{"compound": "Fe2TeSeS2", "space_group": "No. 6", "system": "+3% (100) biaxial strain", "method": "MACE-MPA-0 (machine-learned potential)", "cell volume per atom [Å³/atom]": 17}
{"compound": "ZnCdBe2Se4", "space_group": "No. 121", "method": "PET-OMat-S (machine-learned potential)", "isotropic shear modulus μ (Hill approximation) [GPa]": 30.80, "polycrystalline Young's modulus (Hill) [GPa]": 78.95, "elastic stiffness coefficient c11 [GPa]": 86.91, "elastic stiffness coefficient c12 [GPa]": 44.68, "elastic stiffness coefficient c13 [GPa]": 46.21, "elastic stiffness coefficient c33 [GPa]": 94.95}